Q: What does r²SCAN molecular dynamics give for one impact of a neutral 5 eV F atom on p(2×2) asymmetric-dimer model of clean Si(100) (normally incident on a substrate at 0 K, aimed 0.1 Å off the outermost silicon atom, along a line 0.10 Å from top-layer silicon and 1.82 Å from silicon 1.4 Å beneath the top, depths from the outermost substrate atom, negative on the vacuum side) (remark: the total energy wasn't well conserved; one trajectory, not a mean)?
A: The total kinetic energy of the slab atoms after 94.4 fs is 2.59 eV, the total kinetic energy of the slab atoms after 127.4 fs is 2.23 eV, the total kinetic energy of the slab atoms after 169.5 fs is 3.71 eV, the total kinetic energy of the slab atoms after 217.5 fs is 3.14 eV, the total kinetic energy of the slab atoms after 237.3 fs is 3.94 eV and the total kinetic energy of the slab atoms after 297.3 fs is 4.24 eV.